Calculated properties

Task: estimate the HSE06 hybrid DFT result for tin disulfide in No. 227 (uniaxial [001] strain of -3.6%).
Answer: minimum optical phonon frequency ω_min at the Γ point (imaginary modes negative) 61.34 cm-1